DFT results

Task: estimate the HSE result for Re on Ga's site in InGaZnO4 in P2/m (with its cations ordered, in its lowest form at each charge) (remark: the supercell may bias an open shell's anisotropy; not checked against measurements).
Answer: ε(+3/+2) − E_VBM at ΔV/V = -1.5% (hydrostatic) 1.080 eV, ε(+3/+2) − E_VBM at ΔV/V = +1.5% (hydrostatic) 1.242 eV, thermodynamic transition level ε(+3/+2) relative to the valence band maximum under -2% biaxial strain in the (001) plane 1.173 eV, thermodynamic transition level ε(+3/+2) relative to the valence band maximum under +2% biaxial strain in the (001) plane 1.189 eV, CTL (+3/+2) referenced to the valence band edge at -1% strain, uniaxial loading along [100] 1.155 eV and CTL (+3/+2) referenced to the valence band edge at +1% strain, uniaxial loading along [100] 1.178 eV

Task: estimate the HSE result for a pair made of a B substitutional and a monovacancy (BSi–VSi) in diamond cubic Si (in its lowest form at each charge) (remark: the spin is unsure).
Answer: ε(0/-1) − E_VBM at ΔV/V = -1.5% (hydrostatic) 0.777 eV, ε(0/-1) − E_VBM at ΔV/V = +1.5% (hydrostatic) 0.747 eV, charge transition level ε(0/-1) relative to the VBM at -2% biaxial strain in the (001) plane, most favorable defect orientation 0.889 eV, charge transition level ε(0/-1) relative to the VBM at +2% biaxial strain in the (001) plane, most favorable defect orientation 0.648 eV, thermodynamic transition level (0/-1) relative to the valence band maximum, uniaxial stress along [110] giving -1% strain, energetically preferred orientation 0.819 eV and thermodynamic transition level (0/-1) relative to the valence band maximum, uniaxial stress along [110] giving +1% strain, energetically preferred orientation 0.752 eV